DFT results

Calculations on a vacant O site near the interface of (001)-oriented monoclinic HfO2 on amorphous SiO2 (d = 3.5 Å from interface 2 into the monoclinic HfO2 layer, site with 3 Hf nearest neighbours) with hybrid DFT (HSE06) (remark: one site in one model; a nearby site is lower; a lower state of another sort isn't counted; this method missed its lab check) yield a transition level above valence band of monoclinic HfO2 (+1/0) of 4.06 eV, a transition level below conduction band of monoclinic HfO2 (+1/0) of 1.63 eV, a transition level above valence band of amorphous SiO2 (+1/0) of 4.66 eV and a transition level below conduction band of amorphous SiO2 (+1/0) of 2.82 eV.